First-principles data

NaAlI4 (space group Pmn21, orthorhombic) by r²SCAN, of the electrons alone, at long wavelengths => birefringence 0.030, index of refraction (n) 1.834
MoO3 (space group Cmcm, orthorhombic) by r²SCAN, of the electrons alone, at long wavelengths => birefringence 0.515, index of refraction (n) 2.277 [experiment: MoO3 (Pnma): refractive index 2.3]
RaSrMg2S4 (space group Cm) by r²SCAN, of the electrons alone, at long wavelengths => birefringence 0.016, index of refraction (n) 2.086
Li3LuF6 (space group R3) by r²SCAN, of the electrons alone, at long wavelengths => birefringence 0.013, index of refraction (n) 1.467
TlScSe2 (space group R-3m, rhombohedral) by r²SCAN, of the electrons alone, at long wavelengths => birefringence 0.177, index of refraction (n) 2.992
BiScB2S6 (space group R-3, rhombohedral) by r²SCAN, of the electrons alone, at long wavelengths => birefringence 0.352, index of refraction (n) 2.854
RbCaBi (space group P4/nmm, tetragonal) by r²SCAN, of the electrons alone, at long wavelengths => birefringence 0.197, index of refraction (n) 2.463